Simulation summary

Ti-doped InGaZnO₄ (R3m, 25% of Zn sites substituted, 3.1×10²¹ cm⁻³), ordered uncharged dopants in a crystal with separate gallium and zinc layers, r2SCAN-optimized lattice of the undoped material, spin-orbit effects ignored by HSE06 on r2SCAN geometries (remark: not checked against measurements; dopant states pin the Fermi level, so the carrier count is an estimate; the valence band edge is ill-defined) -> mean energy of the third-lowest majority-spin Ti d level in the conduction band (above the valence band edge) 4.68 eV, bottom of the third-lowest majority-spin Ti d level in the conduction band (above the valence band edge) 4.59 eV, top of the third-lowest majority-spin Ti d level in the conduction band (above the valence band edge) 4.71 eV, filling of the third-lowest majority-spin Ti d level in the conduction band 2.0 %, share on Ti of the third-lowest majority-spin Ti d level in the conduction band 85 %